Computed values

formula	system	functional	energy of the S = 3/2 state relative to the S = 5/2 state [kJ mol⁻¹]	energy of the S = 1/2 state relative to the S = 5/2 state [kJ mol⁻¹]
gaseous Mn(hfac)2(H2O)2	corresponding to the crystal of space group C2/c with a primitive cell of 2 formula units, using an ordered model of the disorder	r2SCAN on an unrelaxed geometry taken from a crystal	166	203